Formula  Symmetry  Case  Method  Result
(10-17)-oriented Sr3Lu4O9 surface  No. 146  -  DFT-r2SCAN  surface formation energy 1.24 J/m^2
BeIn2Te4  I-4  -  r2SCAN+rVV10  magnetic moment 0.00 μB per atom
Th2N2Te  I4/mmm  -  DFT-HSE06  calculated band-gap energy 2.32 eV
AgIn5Se8  P-42m  temperature: 300  Boltzmann equation in PET-MAD, on a structure that the potential relaxed and DFT didn't  MLIP-BTE fraction of phonon thermal conductivity arising from intermode tunneling at 300 K 5.99 %; four-phonon scattering fraction for heat-carrying phonons at 300 K (BTE, MLIP) 20.4 %; phonon MFP at 50% of cumulative κL at 300 K from the Boltzmann transport equation with an MLIP 44.3 nm; aa component of the lattice thermal conductivity tensor at 300 K (phonon Boltzmann equation, ML interatomic potential) 2.43 W/(m K); bb component of the lattice thermal conductivity tensor at 300 K (BTE with MLIP force constants) 2.43 W/(m K); lattice thermal conductivity κL in the c direction at 300 K from the phonon BTE with a machine learning interatomic potential 1.02 W/(m K)
TiTa3  Amm2  -  DFT-r2SCAN  compression modulus 177 GPa
PbGeS2  R3m  -  r2SCAN+rVV10  volume per atom 23.0 Å³/atom
Ag4SiO4  No. 86  -  DFT-PBEsol  E_form -0.97 eV per atom
Cu2Ag3  No. 129  -  DFT-r2SCAN  compression modulus 118 GPa
(101)-oriented La3Al2 surface  No. 71  -  DFT-r2SCAN  surface formation energy 0.98 J/m^2
ZrTaC2  R-3m  -  DFT-PBEsol  logarithmically averaged phonon energy ħω_log including SOC 32.7 meV; clean-limit London penetration depth with spin-orbit coupling 40 nm; ξ_clean (incl. spin-orbit coupling) 256 nm; Fermi-surface variation of the superconducting energy gap Δ, spin-orbit interaction included 26 %; λep⟨(ħω)²⟩ including spin–orbit effects 1209 meV²
La2Pt4Ga3  No. 64  -  DFT-r2SCAN  electrical resistivity of a square nanowire 8 nm wide at 300 K (r2SCAN) 142.8 μΩ-cm
Cu2CdSnTe2Se2  No. 42  temperature: 300  DFT-HSE06  lattice thermal cond. κ_latt ∥ c (T = 300 K, HSE06, Boltzmann eq.) 3.58 W/(m K)